Simulation summary

Crystal	Symmetry	System	Method	Remark	Result	expt.
AlLiH₄	P4̄3m	-	GGA-PBEsol	-	minimum optical phonon frequency ω_min at the Γ point (imaginary modes negative) 247.0 cm^-1; mean clamped-ion dielectric constant 3.387	-
B1 NaF	-	uniaxial [110] strain of -1%	GGA-PBE	-	minimum optical phonon frequency ω_min at the Γ point (imaginary modes negative) 221.5 cm^-1	-
GeHfO₄	Cmmm	-	revPBE	-	minimum optical phonon frequency ω_min at the Γ point (imaginary modes negative) 123.5 cm^-1	-
Ga₅CoY	P4/mmm	at a pressure of 6 GPa	PET-MAD-S 1.6 (machine-learned potential)	-	minimum optical phonon frequency ω_min at the Γ point (imaginary modes negative) 89.58 cm^-1	-
Pb2SbVO6	Pmm2	-	MACE-MPA-0 (machine-learned potential)	-	minimum optical phonon frequency ω_min at the Γ point (imaginary modes negative) 40.22 cm^-1	-
MoWS₄	-	freestanding sheet, in-plane uniaxial ε = +1.5%, ⊥ shortest lattice translation	GFN1-xTB (tight binding)	-	minimum optical phonon frequency ω_min at the Γ point (imaginary modes negative) 115.0 cm^-1	-
wurtzite GaAs	P63mc	+1.5% uniaxial strain along [0001]	GGA-PBEsol	-	minimum optical phonon frequency ω_min at the Γ point (imaginary modes negative) 55.27 cm^-1	-
SnPbGe2	Pmm2	-0.8% biaxial strain in the (100) plane	PET-OMAD-S (machine-learned potential)	-	minimum optical phonon frequency ω_min at the Γ point (imaginary modes negative) 33.08 cm^-1	-
tetragonal LaC₂	-	uniaxial [001] strain of +0.8%	WC	-	minimum optical phonon frequency ω_min at the Γ point (imaginary modes negative) 299.1 cm^-1	-
SiGe₁₁	P3m1	-	GFN1-xTB (tight binding)	-	minimum optical phonon frequency ω_min at the Γ point (imaginary modes negative) 33.38 cm^-1	-
MgZnSSe	P3m1	-	GGA-PBE	-	minimum optical phonon frequency ω_min at the Γ point (imaginary modes negative) 60.69 cm^-1; mean clamped-ion dielectric constant 5.359	-
Mn₂HfSr₃O₉	P4/mmm	-	CHGNet 0.3.0 (machine-learned potential)	not the ground state	minimum optical phonon frequency ω_min at the Γ point (imaginary modes negative) -126.7 cm^-1	-
stishovite (SiO₂)	P4₂/mnm	uniaxial [110] strain of +2.4%	GGA-PBEsol	-	minimum optical phonon frequency ω_min at the Γ point (imaginary modes negative) 219.8 cm^-1; mean clamped-ion dielectric constant 3.500	unstrained SiO2 (α-quartz, P3121): electronic permittivity = 2.4
half-Heusler FeNbSb	-	+6.75% shear deformation between [001] and [110]	GGA-PBEsol	-	minimum optical phonon frequency ω_min at the Γ point (imaginary modes negative) 206.8 cm^-1	-
AlScN₂	R3̄m	+2% isotropic strain within the (112̄0) plane	GGA-PBE	-	minimum optical phonon frequency ω_min at the Γ point (imaginary modes negative) 173.7 cm^-1	-
PdAuAg2	Pmm2	-	PET-MAD-S 1.6 (machine-learned potential)	-	minimum optical phonon frequency ω_min at the Γ point (imaginary modes negative) 60.90 cm^-1	-
Sn₅HfN₈	I4̄	-	PET-OMat-S (machine-learned potential)	-	minimum optical phonon frequency ω_min at the Γ point (imaginary modes negative) 67.26 cm^-1	-
Ga4Al2P3Sb3	Pmm2	-	MACE-MPA-0+D3(BJ) (machine-learned potential)	-	minimum optical phonon frequency ω_min at the Γ point (imaginary modes negative) 47.80 cm^-1	-
Al₅Co	R3̄c	-	GGA-PBEsol	-	minimum optical phonon frequency ω_min at the Γ point (imaginary modes negative) -90.52 cm^-1	-
Al₂AsSb	P3m1	-	SevenNet-l3i5 (machine-learned potential)	-	minimum optical phonon frequency ω_min at the Γ point (imaginary modes negative) 65.36 cm^-1	-
Al₂PAs	P3m1	uniaxial ε_[0001] = -2.4%, ε⊥ = 0	GGA-PBEsol	-	minimum optical phonon frequency ω_min at the Γ point (imaginary modes negative) 76.38 cm^-1; mean clamped-ion dielectric constant 8.915	-
wurtzite AlAs	-	-1% isotropic strain within the (101̄0) plane	GFN1-xTB (tight binding)	-	minimum optical phonon frequency ω_min at the Γ point (imaginary modes negative) 32.29 cm^-1	-
GeZrO₄	P4̄m2	-	vdW-DF-cx	-	minimum optical phonon frequency ω_min at the Γ point (imaginary modes negative) -42.23 cm^-1	-
rhombohedral TaBiBa₂O₆	-	-	GGA-PBEsol	-	minimum optical phonon frequency ω_min at the Γ point (imaginary modes negative) 17.56 cm^-1	-